Simulation summary

r2SCAN+rVV10 gives a (101)-oriented ordered Sr0.2Ca0.8O surface (space group C2/m) a CBM depth below vacuum (semi-local functional) of 0.25 eV and a semilocal ionisation potential IP = E_vac − EV of 4.29 eV.
DFT (r2SCAN) gives a (100)-oriented Li2SiO3 surface (space group Cmc21) a CBM depth below vacuum (semi-local functional) of 0.15 eV and a semilocal ionisation potential IP = E_vac − EV of 6.21 eV.
DFT (r2SCAN) predicts that a (10-11)-oriented Cu3TaTeS3 surface (space group R3m) has a CBM depth below vacuum (semi-local functional) of 2.80 eV and a semilocal ionisation potential IP = E_vac − EV of 4.60 eV.
r2SCAN+rVV10 gives a (013)-oriented Lu2WO6 surface (space group P2/c) a CBM depth below vacuum (semi-local functional) of 3.62 eV and a semilocal ionisation potential IP = E_vac − EV of 7.14 eV.
r2SCAN+rVV10 predicts that a (001)-oriented scheelite SrWO4 surface has a CBM depth below vacuum (semi-local functional) of 2.66 eV and a semilocal ionisation potential IP = E_vac − EV of 7.59 eV.
DFT (r2SCAN) gives a (001)-oriented TlCdBr3 surface (space group Pnma) a CBM depth below vacuum (semi-local functional) of 3.20 eV and a semilocal ionisation potential IP = E_vac − EV of 6.44 eV.
r2SCAN+rVV10 predicts that a (100)-oriented Aurivillius-phase SrBi2Ta2O9 surface (space group Cmc21) has a CBM depth below vacuum (semi-local functional) of 5.05 eV and a semilocal ionisation potential IP = E_vac − EV of 7.99 eV. As measured, SrBi2Ta2O9 (Cmc21) has an electron affinity of 3.4 eV (film, XPS).
DFT (r2SCAN) gives a (001)-oriented surface of walstromite (BaCa2Si3O9) a CBM depth below vacuum (semi-local functional) of 0.39 eV and a semilocal ionisation potential IP = E_vac − EV of 5.86 eV.